LDA predicts that a neutral Sb-on-Y antisite in Y2Sc2CSb2 in I4/mmm (35-atom cell, from the pure elements) (remark: doubtful: it includes the strain energy of another functional's geometry) has a formation enthalpy of 3.0 eV.
PET-OMat-S (machine-learned potential) predicts that a Vac_Co[0] center (site 1 of 4) in Ti3TaCo8 in R3m (vs. pure elements, 36 atoms/cell) has a formation enthalpy of 1.7 eV.
r2SCAN gives a Vac_Mg[0] center in MgCo in Fd-3m (24-atom supercell, Co-rich conditions) (remark: doubtful: the cells may differ in a second way, such as a distortion that only some of them made, so their differences needn't come from the stated change) a formation enthalpy of 1.5 eV.
PET-OMat-S (machine-learned potential) predicts that a Ga_Pt[0] center (4-fold site) in Ca2Pt3CuGa4 in P-4m2 (vs. pure elements, 30 atoms/cell) has a formation enthalpy of 1.2 eV.
r2SCAN gives a Vac_Rh[0] center (site 1 of 3) in La2ZrRh4Sb3 in P-4m2 (vs. pure elements, 30 atoms/cell) a formation enthalpy of 0.9 eV.
PET-OMat-S (machine-learned potential) predicts that a Vac_In[0] center (site 7 of 8) in In8N5As3 in P3m1 (vs. pure elements, 48 atoms/cell) has a formation enthalpy of 3.4 eV.
r2SCAN predicts that a neutral V vacancy in CrV2WN4 in P-6m2 (32-atom cell, from the pure elements) (remark: doubtful: the cells may be in different spin or electronic states, so their differences needn't come from the stated change) has a formation enthalpy of 1.9 eV.
r²SCAN+rVV10 gives a Vac_Ti[0] center (site 1 of 3) in Ti5Al2N3 in R-3m (vs. pure elements, 40 atoms/cell) a formation enthalpy of 3.8 eV.
PBEsol predicts that a H_i[0] center in Ga6PAs2Sb3 in P3m1 (vs. pure elements, 36 atoms/cell) has a formation enthalpy of 1.3 eV.
r2SCAN gives a Ca_i[0] center in Ca8BiSb5 in I-4 (vs. pure elements, 28 atoms/cell) a formation enthalpy of 0.2 eV.
HSE06 predicts that a Vac_Rh[0] center (4-fold site) in Ti2FeRh5B2 in P4/mbm (vs. pure elements, 40 atoms/cell) (remark: doubtful: it includes the strain energy of another functional's geometry) has a formation enthalpy of 2.5 eV.
r2SCAN predicts that an Al_In[0] center in ordered In0.4Al0.6N in I-4m2 (vs. pure elements, 50 atoms/cell) has a formation enthalpy of -3.0 eV.